DFT results

| formula | case | functional | remark | net s spin on the atom (in its PAW sphere) [electrons] | net p spin on the atom (in its PAW sphere) [electrons] | net d spin on the atom (in its PAW sphere) [electrons] |
|---|---|---|---|---|---|---|
| a-InGaZnO4 (cooling rate 270 K/ps) | In atom (neighbours O at 2.02, 2.03, 2.15, 2.32 and 2.42 Å; nearest metal In at 3.12 Å; 2.77 Å from the defect) at an O vacancy (charge +1; the missing O was bonded to 3 In and 1 Ga; nearest metals In at 2.1 Å, In at 2.3 Å, Ga at 2.7 Å, In at 2.8 Å and In at 3.6 Å) | HSE06 on r²SCAN geometries | a learned potential made the glass; it may ionize in a larger cell; this form is never the stable one in HSE06 | 0.008 | -0.001 | 0.000 |